{"compound": "Al₄P₃As", "space_group": "#160", "system": "-1% (0001) biaxial strain", "method": "OFR2", "calculated minimum vertical band gap [eV]": 2.314}